Computed values

When a dilute Ba solute in NbAs (I41md) is calculated with DFT-r2SCAN (remark: it replaces Nb; with a chemical potential of -1.35 eV for the replaced atom), the heat of solution from its element is 3.29 eV.

We ran DFT-r2SCAN on a dilute Ir solute in Ti3AlC2 (P63/mmc) (remark: it replaces Al; with a chemical potential of -0.78 eV for the replaced atom) and found that its heat of solution from its element is -0.52 eV.

When a dilute V solute in cubic Cu₇Ag (Fm3̄m, cubic) is calculated with DFT-r2SCAN (remark: it replaces Ag; with a chemical potential of 0.0 eV for the replaced atom), the heat of solution from its element is 0.17 eV.

When a dilute Al solute in orthorhombic MoCoB (Pnma, orthorhombic) is calculated with DFT-r2SCAN (remark: it replaces Mo; with a chemical potential of -0.58 eV for the replaced atom), the heat of solution from its element is 0.28 eV.

When a dilute Al solute in SrPd2Sb2 (P4/nmm) is calculated with DFT-r2SCAN (remark: it replaces Sb; with a chemical potential of -0.63 eV for the replaced atom), the heat of solution from its element is -0.84 eV.

When a dilute Al solute in RuB2 (Pmmn) is calculated with DFT-r2SCAN (remark: it replaces Ru; with a chemical potential of -0.94 eV for the replaced atom), the heat of solution from its element is 0.62 eV.

We ran r2SCAN+rVV10 on a dilute Sn solute in CdI2-type TiTe₂ (remark: it replaces Ti; with a chemical potential of -2.49 eV for the replaced atom) and found that its heat of solution from its element is 0.20 eV.

When a dilute Sc solute in L12 Ni3Pt (Pm-3m) is calculated with DFT-r2SCAN (remark: it replaces Ni; with a chemical potential of -0.05 eV for the replaced atom), the heat of solution from its element is -1.76 eV.